DFT results

Crystal  Symmetry  Functional  Reflectance R at λ = 589 nm [%]  Real part of the complex refractive index at 589 nm  Extinction coefficient k at 589 nm  Real part of the complex refractive index at 193 nm  Extinction coefficient k at 193 nm
Tl2SnSeTe  P2_1/m  MS2  51.15  4.620  2.499  0.998  1.870
CaAg2GeO4  I222  PBEsol  17.26  2.405  0.183  1.857  0.790